Crystal; System; Functional; Remark; Initial-state ΔBE(O 1s) vs. the O mean in the defect-free film [eV]; Initial-state contribution to the O 1s binding energy shift, referenced to the same atom with no defect present [eV]
indium gallium oxide (amorphous, 3 In per 1 Ga); "O atom (bonded to 4 In; 2.96 Å from the defect) at an O vacancy (charge 0; the missing O was bonded to 3 In; nearest metals In at 1.7 Å, In at 2.0 Å, In at 2.1 Å, In at 3.7 Å and In at 3.7 Å)"; r2SCAN; "not checked against measurements; a learned potential made the glass; the structure isn't a minimum in HSE06; it may ionize in a larger cell; with the core hole its sign may differ"; 0.02; 0.15
a-InGaZnO4; "O atom (neighbours Zn at 1.97 Å (which has 4 O), Zn at 1.98 Å (4 O), In at 2.09 Å (5 O), Zn at 2.27 Å (4 O); 2.37 Å from the defect) at an O vacancy (charge 0; the missing O was bonded to 1 In and 3 Zn; nearest metals Zn at 1.7 Å, Zn at 1.9 Å, In at 2.0 Å, Zn at 2.5 Å and Ga at 3.5 Å)"; r2SCAN; "not checked against measurements; a learned potential made the glass; it may ionize in a larger cell; with the core hole its sign may differ"; -0.01; 0.67
amorphous In-Ga-Zn oxide (In:Ga:Zn = 1:3:6); "O atom (bonded to 1 In, 1 Ga and 1 Zn; 2.43 Å from the defect) at interstitial H (charge -1; as a hydroxyl; nearest metals Zn at 2.5 Å, Ga at 2.5 Å, In at 2.6 Å, Zn at 2.6 Å and Zn at 2.9 Å)"; r2SCAN; "not checked against measurements; a learned potential made the glass; metals trap two of the electrons, and in HSE06 such forms are almost never as stable as charge +1; includes a lasting rearrangement of the glass; without the cell's charged background, about 0.2 eV higher per unit of positive charge; with the core hole its sign may differ"; -0.17; -0.39
indium zinc oxide (amorphous, 1 In per 3 Zn); "O atom (bonded to 1 In and 3 Zn; to 4 Zn without the defect; 2.77 Å from the defect) at an O vacancy holding one H (charge +1; as H on metal; the missing O was bonded to 1 In and 3 Zn; nearest metals Zn at 1.7 Å, In at 2.1 Å, Zn at 2.2 Å, Zn at 2.5 Å and Zn at 3.1 Å)"; r2SCAN; "not checked against measurements; a learned potential made the glass; without the cell's charged background, about 0.2 eV higher per unit of positive charge; with the core hole its sign may differ"; 0.39; -0.27
amorphous mixed oxide of indium, gallium and zinc in the atomic proportions 2:1:1; "O atom (bonded to 4 In; 3.54 Å from the defect) at an O vacancy holding one H (charge -1; as H on metal; the missing O was bonded to 1 In and 2 Ga; nearest metals Ga at 1.8 Å, In at 2.1 Å, Ga at 2.7 Å, In at 3.2 Å and Zn at 3.3 Å)"; r2SCAN; "not checked against measurements; a learned potential made the glass; it may ionize in a larger cell; metals trap two of the electrons, and in HSE06 such forms are almost never as stable as charge +1; includes a lasting rearrangement of the glass; without the cell's charged background, about 0.2 eV higher per unit of positive charge; with the core hole its sign may differ"; 0.10; 0.02
amorphous mixed oxide of indium, gallium and zinc in the atomic proportions 3:2:1; "O atom (bonded to 3 In and 1 Ga; 3.24 Å from the defect) at an O vacancy holding one H (charge -1; as H on metal; the missing O was bonded to 3 In and 1 Ga; nearest metals Ga at 1.6 Å, In at 1.7 Å, In at 2.3 Å, In at 2.5 Å and Ga at 3.7 Å)"; r2SCAN; "not checked against measurements; a learned potential made the glass; it may ionize in a larger cell; metals trap two of the electrons, and in HSE06 such forms are almost never as stable as charge +1; without the cell's charged background, about 0.2 eV higher per unit of positive charge; with the core hole its sign may differ"; 0.04; -0.38
amorphous mixed oxide of indium, gallium and zinc in the atomic proportions 3:1:2; "O atom (bonded to 4 Zn; 2.60 Å from the defect) at an O vacancy holding one H (charge -1; as H on metal; the missing O was bonded to 2 In and 2 Zn; nearest metals In at 1.3 Å, In at 1.7 Å, In at 2.8 Å, Zn at 3.8 Å and Ga at 3.8 Å)"; r2SCAN; "not checked against measurements; a learned potential made the glass; metals trap two of the electrons, and in HSE06 such forms are almost never as stable as charge +1; without the cell's charged background, about 0.2 eV higher per unit of positive charge; with the core hole its sign may differ"; -0.18; -0.14
indium zinc oxide (amorphous, 1 In per 5 Zn); "O atom (neighbours Zn at 1.95 Å (which has 4 O), Zn at 1.96 Å (4 O), Zn at 2.00 Å (2 O), Zn at 2.24 Å (5 O); 3.77 Å from the defect) at an O vacancy holding one H (charge -1; as H on metal; the missing O was bonded to 4 Zn; nearest metals Zn at 1.8 Å, Zn at 1.9 Å, Zn at 2.2 Å, Zn at 2.8 Å and Zn at 3.4 Å)"; r2SCAN; "not checked against measurements; a learned potential made the glass; it may ionize in a larger cell; metals trap two of the electrons, and in HSE06 such forms are almost never as stable as charge +1; without the cell's charged background, about 0.2 eV higher per unit of positive charge; with the core hole its sign may differ"; -0.41; -0.62
amorphous mixed oxide of indium, gallium and zinc in the atomic proportions 4:2:3; "O atom (of a hydroxyl; neighbours Ga at 1.95 Å (which has 3 O), Zn at 2.26 Å (4 O), In at 2.35 Å (5 O); H at 1.022 Å; 1.02 Å from the defect) at interstitial H (charge -1; as a hydroxyl; nearest metals Zn at 2.3 Å, Ga at 2.3 Å, Zn at 2.6 Å, Zn at 2.7 Å and In at 2.7 Å)"; r2SCAN; "not checked against measurements; a learned potential made the glass; metals trap two of the electrons, and in HSE06 such forms are almost never as stable as charge +1; without the cell's charged background, about 0.2 eV higher per unit of positive charge; with the core hole its sign may differ"; 0.41; 0.17
amorphous mixed oxide of indium, gallium and zinc in the atomic proportions 2:2:1; "O atom (bonded to 2 Ga and 1 Zn; 3.81 Å from the defect) at interstitial H (charge +1; as a hydroxyl; nearest metals Ga at 2.4 Å, In at 2.5 Å, Zn at 2.8 Å, Ga at 2.9 Å and In at 3.4 Å)"; r2SCAN; "not checked against measurements; a learned potential made the glass; without the cell's charged background, about 0.2 eV higher per unit of positive charge; with the core hole its sign may differ"; 0.03; 0.21
amorphous In-Ga-Zn oxide (In:Ga:Zn = 1:1:2); "O atom (bonded to 1 In and 2 Zn; 2.95 Å from the defect) at interstitial H (charge -1; as H on metal; nearest metals Zn at 1.7 Å, In at 1.9 Å, Zn at 3.2 Å, Ga at 3.3 Å and Ga at 3.3 Å)"; r2SCAN; "not checked against measurements; a learned potential made the glass; usually not the lowest form at this charge; without the cell's charged background, about 0.2 eV higher per unit of positive charge; with the core hole its sign may differ"; -0.48; 0.05
amorphous Ga-Zn oxide (Ga:Zn = 1:5); "O atom (bonded to 1 Ga and 3 Zn; 2.81 Å from the defect) at an O vacancy holding one H (charge +1; as H on metal; the missing O was bonded to 1 Ga and 3 Zn; nearest metals Zn at 1.5 Å, Zn at 2.1 Å, Zn at 2.1 Å, Ga at 2.4 Å and Zn at 3.4 Å)"; r2SCAN; "not checked against measurements; a learned potential made the glass; without the cell's charged background, about 0.2 eV higher per unit of positive charge; with the core hole its sign may differ"; -0.05; 0.19